Crystal  Space group  System  Method  Density of states within about 0.4 eV of the Fermi level [states/eV per atom]
TaW3S7Te  P1  neutral S vacancy (site 4 of 7), 24-atom cell  HSE06+D3(BJ)  0.128
CN$_{5}$Nb$_{4}$Ta$_{2}$  Pmm2, no. 25  -  r²SCAN+SOC  0.293